YScRhPt (space group P4mm), (110) surface, 11.7 Å film by r2SCAN+SOC => work function 3.62 eV
InGa2AsSb2 (space group Imm2) by WC => theoretical band gap 0.00 eV